DFT results

r2SCAN meta-GGA run on MgPtTeO6 (space group P6322) finished: cell volume per atom = 11.9 Å3/atom
r2SCAN meta-GGA run on W9Ti2CsSi22N44 (space group No. 6) finished: largest local moment = 0.12 Bohr magnetons, Js = 0.01 T, spin polarization ratio at the Fermi energy (absolute value) = 10 %
r2SCAN meta-GGA run on V2LaSr5O7N3 (space group No. 4) finished: bulk modulus B0 = 58 GPa
RPBE run on Ga5Zn22Ni28Na (001) (space group No. 12) (remark: on the NaNi4Zn2Ga side of (001), C next to Ni, O to Na, Ni and Zn) finished: dissociative chemisorption energy of CO2 with fragments on neighbouring sites at the RPBE level = -0.28 eV
r2SCAN+U+rVV10 run on Ti2GeMoP6O24 (space group No. 146) finished: cell volume per atom = 12.8 Å3/atom
r2SCAN meta-GGA run on Al2CuRu (space group No. 123) finished: bulk modulus B0 = 174 GPa
HSE06 hybrid DFT run on GaZnON (space group No. 31) finished: magnetization M = 0.00 μB per atom
r2SCAN meta-GGA run on W2CuO6 (space group No. 155) finished: E_f = -1.94 eV atom⁻¹